DFT results

At the DFT-r2SCAN level, Ta2Ni3Ir3 (space group Pmmm) shows a mean Bader effective charge QB of Ta of 1.61 e, a mean Bader effective charge QB of Ni of -0.15 e and a mean Bader effective charge QB of Ir of -0.93 e.
According to DFT-r2SCAN, Y5Fe2Cu (space group I4/mcm) has a mean Bader effective charge QB of Y of 1.24 e, a mean Bader effective charge QB of Fe of -1.90 e and a mean Bader effective charge QB of Cu of -2.38 e.
At the r2SCAN+U level, Sr2Ca6Mn8O21 (space group P1) shows a mean Bader effective charge QB of Sr of 1.58 e, a mean Bader effective charge QB of Ca of 1.60 e, a mean Bader effective charge QB of Mn of 1.79 e and a mean Bader effective charge QB of O of -1.29 e.
At the DFT-r2SCAN level, KLiUS3 (space group Cmcm) shows a mean Bader effective charge QB of K of 0.85 e, a mean Bader effective charge QB of Li of 0.87 e, a mean Bader effective charge QB of U of 2.12 e and a mean Bader effective charge QB of S of -1.28 e.
According to DFT-r2SCAN, Tm2YbS4 (space group Pnma) has a mean Bader effective charge QB of Tm of 1.96 e, a mean Bader effective charge QB of Yb of 1.61 e and a mean Bader effective charge QB of S of -1.38 e.
At the DFT-r2SCAN level, Ca2Fe6P5 (space group I4/mmm) shows a mean Bader effective charge QB of Ca of 1.45 e, a mean Bader effective charge QB of Fe of 0.47 e and a mean Bader effective charge QB of P of -1.14 e.
At the DFT-r2SCAN level, morinite (NaCa2Al2(PO4)2(OH)F4·2H2O) shows a mean Bader effective charge QB of Na of 0.90 e, a mean Bader effective charge QB of Ca of 1.69 e, a mean Bader effective charge QB of Al of 2.62 e, a mean Bader effective charge QB of H of 0.65 e, a mean Bader effective charge QB of P of 3.88 e and a mean Bader effective charge QB of O of -1.55 e.
According to r2SCAN+U, RbLiUCl6 (space group P-31c) has a mean Bader effective charge QB of Rb of 0.90 e, a mean Bader effective charge QB of Li of 0.92 e, a mean Bader effective charge QB of U of 2.45 e and a mean Bader effective charge QB of Cl of -0.71 e.
According to DFT-r2SCAN, Zr2VSe4 (space group C2/m) has a mean Bader effective charge QB of Zr of 1.77 e, a mean Bader effective charge QB of V of 1.22 e and a mean Bader effective charge QB of Se of -1.19 e.
At the DFT-r2SCAN level, ZnGa (space group Cmcm) shows a mean Bader effective charge QB of Zn of 0.02 e and a mean Bader effective charge QB of Ga of -0.02 e.
According to r2SCAN+rVV10, C13H13CuKN2O3S (space group P-1) has a mean Bader effective charge QB of K of 0.89 e, a mean Bader effective charge QB of Cu of 1.14 e, a mean Bader effective charge QB of C of 0.29 e, a mean Bader effective charge QB of O of -1.24 e, a mean Bader effective charge QB of N of -1.35 e and a mean Bader effective charge QB of H of 0.04 e.
At the r2SCAN+rVV10 level, Y5Pd2Te2 (space group Cmce) shows a mean Bader effective charge QB of Y of 1.58 e, a mean Bader effective charge QB of Pd of -2.37 e and a mean Bader effective charge QB of Te of -1.57 e.
At the DFT-r2SCAN level, Zr2FeP (space group P2_1/m) shows a mean Bader effective charge QB of Zr of 1.42 e, a mean Bader effective charge QB of Fe of -1.13 e and a mean Bader effective charge QB of P of -1.71 e.
At the DFT-r2SCAN level, LaCo2SiP (space group I4mm) shows a mean Bader effective charge QB of La of 1.53 e, a mean Bader effective charge QB of Co of -0.23 e, a mean Bader effective charge QB of Si of -0.14 e and a mean Bader effective charge QB of P of -0.92 e.
At the r2SCAN+rVV10 level, C11H15BINO4 (space group P2_1) shows a mean Bader effective charge QB of C of 0.11 e, a mean Bader effective charge QB of H of 0.20 e, a mean Bader effective charge QB of B of 2.31 e, a mean Bader effective charge QB of O of -1.37 e, a mean Bader effective charge QB of N of -1.09 e and a mean Bader effective charge QB of I of 0.09 e.
At the r2SCAN+rVV10 level, Ba2Pd6BiSb (space group C2/m) shows a mean Bader effective charge QB of Ba of 1.35 e, a mean Bader effective charge QB of Pd of -0.46 e, a mean Bader effective charge QB of Bi of -0.04 e and a mean Bader effective charge QB of Sb of 0.12 e.
At the r2SCAN+U level, K3Ni2Cl7 (space group I4/mmm) shows a mean Bader effective charge QB of K of 0.88 e, a mean Bader effective charge QB of Ni of 1.19 e and a mean Bader effective charge QB of Cl of -0.72 e.
At the DFT-r2SCAN level, Si7C (space group P-43m) shows a mean Bader effective charge QB of Si of 0.35 e and a mean Bader effective charge QB of C of -2.43 e.
According to DFT-r2SCAN, Na4TiS4 (space group P-42_1c) has a mean Bader effective charge QB of Na of 0.86 e, a mean Bader effective charge QB of Ti of 1.82 e and a mean Bader effective charge QB of S of -1.31 e.
At the DFT-r2SCAN level, MgTi2CrIr2Al2 (space group P-4m2) shows a mean Bader effective charge QB of Mg of 1.55 e, a mean Bader effective charge QB of Ti of 1.32 e, a mean Bader effective charge QB of Cr of 0.12 e, a mean Bader effective charge QB of Ir of -3.73 e and a mean Bader effective charge QB of Al of 1.57 e.
According to DFT-r2SCAN, HfCo2Ga5 (space group I4/mmm) has a mean Bader effective charge QB of Hf of 1.34 e, a mean Bader effective charge QB of Co of -0.37 e and a mean Bader effective charge QB of Ga of -0.12 e.
According to DFT-r2SCAN, SrCoC (space group P2_1/c) has a mean Bader effective charge QB of Sr of 1.29 e, a mean Bader effective charge QB of Co of -0.01 e and a mean Bader effective charge QB of C of -1.28 e.
According to r2SCAN+rVV10, Hg3NbF6 (space group P-31m) has a mean Bader effective charge QB of Hg of 0.31 e, a mean Bader effective charge QB of Nb of 3.15 e and a mean Bader effective charge QB of F of -0.68 e.
At the DFT-r2SCAN level, HfV6Sn4 (space group R-3m) shows a mean Bader effective charge QB of Hf of 1.40 e, a mean Bader effective charge QB of V of 0.53 e and a mean Bader effective charge QB of Sn of -1.14 e.